Computed values

Calculations on a freestanding sheet of RhS3Sb in #11 (3-layer slab) with DFT-LDA yield a cleavage energy Ecl of 0.18 J m-2.
With PET-OMat-S+D3(BJ) (machine-learned potential), we obtain for a neutral Se vacancy (site 4 of 4) in InGaSe2 in P3m1 (32-atom cell, from the pure elements) a defect formation energy of 2.05 eV.
With DFT (PBEsol), we obtain for a Ba substitutional on Sr in AgSiSr in #194 (on 1 of 8 sublattice sites) a D(E) averaged from about 0.4 eV below to about 0.4 eV above EF of 0.700 states/eV per atom.
Calculations on a (1 0 0)-oriented surface of Fe5Ga in #12 (10.4-Å-thick slab) with DFT-LDA yield a D(E) averaged from about 0.2 eV below to about 0.2 eV above EF of 0.941 states/eV per atom, a DOS spin polarization near EF of -28.77 % and a highest spin moment of any atom of 2.581 Bohr magnetons.
Calculations on Ruddlesden-Popper Cd2Cl7Rb3 with SevenNet-l3i5 (machine-learned potential) (remark: without LO-TO splitting) yield a highest-frequency Γ mode without LO–TO splitting of 220 cm-1.
With TASK, we obtain for a neutral Mg vacancy (site 3 of 3) in AlInMg3O6 in #160 (33-atom host supercell) a net magnetic moment of the simulation cell (spin only) of 2 Bohr magnetons and a highest spin moment of any atom of 0.462 Bohr magnetons.
With EAM (force field), we obtain for Ni2Pd in #164 a V/N of 12.5 Å³ per atom.
Calculations on Al3AuZr2 in #166 with hybrid DFT (HSE06) yield a D(E) averaged from about 0.4 eV below to about 0.4 eV above EF of 0.530 states/eV per atom.
With DFT (r2SCAN), we obtain for a (10-10)-oriented surface of rhombohedral Po (5.5-Å-thick slab) an ionization potential of 4.09 eV.
Calculations on CaAg2SnGe in Cmcm with LAK yield a D(E) averaged from about 0.4 eV below to about 0.4 eV above EF of 0.327 states/eV per atom.
Calculations on a (1 0 0)-oriented surface of Ni8Sb in #139 (11.3-Å-thick slab) with hybrid DFT (HSE06) yield a D(E) averaged from about 0.2 eV below to about 0.2 eV above EF of 0.304 states/eV per atom, a DOS spin polarization near EF of -23.20 % and a highest spin moment of any atom of 1.018 Bohr magnetons.
Calculations on a neutral O interstitial in Pd2Cu3 in C2/m (30-atom cell, Cu-rich) with hybrid DFT (HSE06) (remark: doubtful: it includes the strain energy of another functional's geometry) yield a defect formation energy of 0.96 eV.
Calculations on a (1 1 0)-oriented surface of Ni7Pt3 in #25 (4.2-Å-thick slab) with DFT (r2SCAN) yield a D(E) averaged from about 0.2 eV below to about 0.2 eV above EF of 0.966 states/eV per atom, a DOS spin polarization near EF of -65.84 % and a highest spin moment of any atom of 1.104 Bohr magnetons.
Calculations on Al3In2P3S3 in #25 with DFT (PBEsol) yield an electron effective mass of 0.31 m₀.
With hybrid DFT (HSE06), we obtain for a Hf substitutional on Zr in N2TeZr2 in #164 (on 1 of 12 sublattice sites) a D(E) averaged from about 0.4 eV below to about 0.4 eV above EF of 0.078 states/eV per atom.
Calculations on HfSSe in #12 with r2SCAN+D3(BJ) yield an a-axis lattice constant of 25.02 Å, a unit-cell edge length b of 3.694 Å, a lattice parameter c of 6.381 Å, a ρ of 6.711 g/cm³, a nearest-neighbor distance averaged over all atoms of 2.580 Å and a lattice angle β of the conventional cell of 103.7 deg.
Calculations on a freestanding sheet of 4H-AgI (4-layer slab) with DFT (r2SCAN) yield an electron effective mass of 0.28 m₀.
With DFT (PBEsol), we obtain for a (1 1 0)-oriented surface of MoNb in #227 (9.0-Å-thick slab) (remark: doubtful) a D(E) averaged from about 0.2 eV below to about 0.2 eV above EF of 0.924 states/eV per atom.
Calculations on a (11-20) film of CuCoS2 (about 12 Å thick (on the ordered crystal's own axes), with Ni for the outermost Co) with DFT-LDA yield a D(E) averaged from about 0.2 eV below to about 0.2 eV above EF of 0.279 states/eV per atom.
With HSE06+D3(BJ), we obtain for a neutral Se vacancy (site 2 of 4) in ordered Ga0.75Al0.25Se in #186 (48-atom host supercell) a calculated largest energy gap near the Fermi level of 1.056 eV and a calculated HOMO-LUMO gap of 1.056 eV.
With DFT-LDA, we obtain for Sb substituting for Te in Hg2Zn2Se3Te in R3m (1 in 4) (remark: doubtful: the moment doesn't fit the electron count, so bands are partly filled on this k-mesh) a calculated HOMO-LUMO gap of 0.000 eV.
Calculations on Cd4Se5TeZn2 in #8 with DFT (r2SCAN) yield an a-axis lattice constant of 15.84 Å, a unit-cell edge length b of 4.266 Å and a lattice parameter c of 10.21 Å.
With vdW-DF2, we obtain for a Ge substitutional on Pb (site 1 of 3) in Pb4Se3Sn4Te5 in #8 (on 1 of 8 sublattice sites) a calculated largest energy gap near the Fermi level of 0.567 eV and a calculated HOMO-LUMO gap of 0.567 eV.
Calculations on a (0 1 0)-oriented surface of ordered AlAs0.4Sb0.6 in #8 (6.3-Å-thick slab) with rev-vdW-DF2 yield a calculated direct gap Eg,dir of 0.430 eV.